* film of MgO2H2 (0001) (P-3m1) on CaZn2As2 (0001) (P-3m1): r2SCAN+rVV10 work of separation 0.365 J/m², shortest distance across 2.46 Å, interface dipole -1.05 eV
* film of LiBr (100) (Fm-3m) on InGaP2 (001) (P-4m2) [zincblende (100)], lattice match 2: r2SCAN+rVV10 work of separation 0.537 J/m², shortest distance across 2.62 Å, interface dipole -0.522 eV
* R-3 ZnGeO3(0001) on C2/m In2Ge2O7(010): r2SCAN+rVV10 work of separation 1.52 J/m², shortest distance across 1.91 Å, interface dipole -0.671 eV
* film of Pt2Si (101) (I4/mmm) on CdO (100) (Fm-3m), lattice match 2: r2SCAN+rVV10 (remark: this method failed a lab check: work of separation) work of separation 1.42 J/m²